r2SCAN+U gives yttrium nickel titanium oxide (Y<sub>2</sub>NiTiO<sub>6</sub>) in P2<sub>1</sub>/c a bulk modulus B<sub>0</sub> of 189 GPa.
r2SCAN predicts that NiTa4S8 in P63/mmc has a bulk modulus B<sub>0</sub> of 84 GPa.
r2SCAN gives ordered Mg<sub>0.5</sub>Cd<sub>0.5</sub>S in Cm a bulk modulus B<sub>0</sub> of 60 GPa.
r2SCAN gives alpha-zinc pyrophosphate in C2/c a bulk modulus B<sub>0</sub> of 110 GPa.
r2SCAN gives intermetallic CaNi<sub>6</sub>Zn<sub>6</sub> in Immm a bulk modulus B<sub>0</sub> of 131 GPa.
r2SCAN predicts that intermetallic Y<sub>2</sub>CuGa<sub>2</sub> in C2/m has a bulk modulus B<sub>0</sub> of 80 GPa.
r2SCAN+rVV10 predicts that PtInTe4 in C2/m has a bulk modulus B<sub>0</sub> of 51 GPa.
r2SCAN predicts that intermetallic Sr<sub>2</sub>Ca<sub>3</sub>Zn<sub>4</sub> in P2<sub>1</sub>/c has a bulk modulus B<sub>0</sub> of 27 GPa.